With PET-OMat-S (machine-learned potential), we obtain for CrSbSe (space group P2_13, #198) an E_form of -0.20 eV atom⁻¹.
Calculations on CaAl2Se4 (space group I422) with r²SCAN yield an E_form of -1.38 eV atom⁻¹.
Calculations on the Va_Cu^{0} defect (site 2 of 11) in Cu11Sb3 (space group Pm, #6) (28-atom simulation cell, Cu-rich chemical potentials) with r²SCAN+SOC (remark: doubtful: it includes the strain energy of another functional's geometry) yield an energy of formation of -0.15 eV.
With r²SCAN, we obtain for NaLiPb2S3 (space group Cm) an electron effective mass m* of 0.40 m0.
With r²SCAN, we obtain for a (100) slab of Ta3W2Mo (space group P2/m, #10) (d_slab = 8.4 Å) a mean distance to the closest neighbouring atom of 2.629 Å, a geometric slab thickness excluding atomic radii of 7.118 Å and a shortest interatomic distance of 2.468 Å.
Calculations on Ti3InAl4N8 (space group P3m1, #156) with PET-OMat-S (machine-learned potential) yield a Voigt–Reuss–Hill shear modulus of 76.60 GPa, an E_VRH of 199.6 GPa, a stiffness matrix element C11 of 274.9 GPa, a stiffness matrix element C12 of 111.9 GPa, a stiffness matrix element C13 of 109.9 GPa and a stiffness matrix element C33 of 306.5 GPa.
With HSE, we obtain for Ba2ZnIn (space group I4/mmm) an atomic volume of 37.3 A^3/atom.
Calculations on a (001) slab of NaCl-type KBr (d_slab = 9.8 Å) with mTASK (remark: doubtful) yield an absorptance of the freestanding film at 589 nm of 0.000 % and an absorptance of the freestanding film at 193 nm of 0.006 %.
Calculations on the Mg_Ti defect in TiAu2 (space group I4/mmm, #139) (dopant: Mg, 11.1%) with PBEsol+DMFT yield a maximum PM-phase persistent d-shell moment of 0.410 μB and an instantaneous d-shell moment (maximum over sites) of 1.684 μB.
With r²SCAN, we obtain for the As_Sb defect in Pd6SiSb2 (space group P31m, #157) (substituted fraction x = 1/12) an average DOS within approximately ±0.4 eV of the Fermi level of 0.338 states/eV per atom.
Calculations on a (11-20) slab of In2Al2N3P (space group P3m1, #156) (d_slab = 5.1 Å) with r²SCAN+SOC (remark: doubtful: it includes the strain energy of another functional's geometry) yield a surface energy of 0.79 J/m^2.
Calculations on a (11-20) slab of Li6AsSb (space group P-6m2, #187) (d_slab = 11.2 Å) with BLYP yield a computed smallest valence-to-conduction band gap at the same k-point of 1.011 eV.
Calculations on NbV2Al (space group Fm-3m, #225) with GGA-PBEsol yield a computed occupied-unoccupied gap of 0.088 eV.
Calculations on the Si_Ti defect in Ti2Ag (space group I4/mmm, #139) (substituted fraction x = 1/18) with DFT-LDA (remark: doubtful: it includes the strain energy of another functional's geometry) yield an energy of substitution of -0.78 eV.
With r²SCAN, we obtain for a (001) slab of TiNb (space group P4/nmm, #129) (d_slab = 12.8 Å) an average DOS within approximately ±0.2 eV of the Fermi level of 1.401 states/eV per atom.
With OFR2, we obtain for Ag4Cu3Pd3 (space group Cmmm, #65) an average DOS within approximately ±0.4 eV of the Fermi level of 0.343 states/eV per atom.
With MACE-MPA-0 (machine-learned potential), we obtain for Co3Pt2Al (space group P4/mmm, #123) a stiffness matrix element C44 of 131.8 GPa, a Poisson's ratio (Voigt–Reuss–Hill average) of 0.300, a polycrystalline longitudinal sound velocity of 5.064 km s⁻¹, an isotropic aggregate V_S of 2.707 km s⁻¹ and a Debye temperature from elastic wave velocities of 383.2 K.
Calculations on a (11-20) slab of BaSrRhGe (space group R3m, #160) (d_slab = 6.5 Å) with HSEsol+SOC (remark: doubtful: it includes the strain energy of another functional's geometry) yield a surface energy of 0.63 J/m^2.
Calculations on Mg substituting for In (site 3 of 7) in In7AlP2Sb6 (space group Pm) (1 in 14) with r²SCAN yield an energy of substitution of -0.10 eV.
With GGA-PBEsol, we obtain for CrTiHfN3 (space group P3m1, #156) (remark: not the ground state) an atomic volume of 9.7 A^3/atom.
Calculations on Ti3NbCo4Cu2 (space group Amm2, #38) with r²SCAN yield a crystal density of 7.539 g/cm3, a mean distance to the closest neighbouring atom of 2.428 Å, a cell parameter a of 2.889 Å, a b of 9.556 Å, a c-axis lattice parameter of 9.563 Å and an average distance from Ti to its 6 nearest neighbors of 2.458 Å.
Calculations on Pb substituting for Sn (site 1 of 7) in Sn7Ge6Si3 (space group Pm) (1 in 14) with r²SCAN yield a cell parameter a of 5.965 Å, a b of 4.259 Å, a c-axis lattice parameter of 17.24 Å, an avg. dopant–NN distance (4 neighbors) of 2.691 Å and a relative variation of the volume per atom of 0.635 %.
Calculations on Cu4Ge2Se5S (space group P1, #1) with HSE yield an electron effective mass m* of 0.11 m0.
With PET-OMAD-S (machine-learned potential), we obtain for TaMo7Ga4C4 (space group Aem2) (far pair) a pair interaction energy (negative = attractive) of 0.015 eV.
With WC, we obtain for A15 V3Sn (space group Pm-3n) an average DOS within approximately ±0.4 eV of the Fermi level of 1.403 states/eV per atom.
With N12, we obtain for Pd2Au3In8 (space group Cmmm, #65) an E_form of -0.22 eV atom⁻¹.
With r²SCAN+rVV10, we obtain for YCo2Ge2 (space group P4/nmm) an atomic volume of 15.3 A^3/atom.
With HSE, we obtain for Cu4Al4S4TeSe3 (space group Pm, #6) an atomic volume of 20.9 A^3/atom.
With HSEsol, we obtain for a (0001) slab of Pd (space group R-3m, #166) (d_slab = 13.6 Å) an average DOS within approximately ±0.2 eV of the Fermi level of 1.492 states/eV per atom.
With GGA-PBEsol, we obtain for the Va_N^{0} defect (site 3 of 8) in InGa5Al2N8 (space group P3m1, #156) (48-atom cell, chemical potentials of the pure elements) an energy of formation of 3.78 eV.
With r²SCAN, we obtain for Cu3NiO4 (space group Fmmm, #69) an E_form of -0.84 eV atom⁻¹.
With N12, we obtain for the Va_V^{0} defect in VSbO5 (space group C2/c, #15) (cell size N_atoms = 28) a total spin magnetic moment of the cell of 3.002 μB and a largest on-site spin moment of 0.766 μB.